Calculations on PdNi$_7$Ge$_4$ (P-3m1, #164) with r2SCAN+rVV10 yield a density of states within about 0.4 eV of the Fermi level of 0.512 states/eV per atom.
Calculations on Ba$_3$MnSb$_2$O$_6$ (P-3m1, #164) (at 9 GPa) with PBEsol+SOC yield a net moment of 0.36 μB/atom.